DFT results

| Crystal | Space group | Theory | Result |
|---|---|---|---|
| LaYMn₄Si₄(103) slab | P4/mmm | r2SCAN meta-GGA | vacuum work function 3.74 eV |
| CsCl-type PdAl | - | r2SCAN meta-GGA | shear modulus G 60 GPa; Young's modulus of elasticity 161 GPa |
| Sb₂AsTe | R-3m | r2SCAN+rVV10 | formation energy 0.05 eV per atom |
| Zn₂SnSe₄ | I-42m | r2SCAN+rVV10 | volume per atom 25.2 A^3/atom |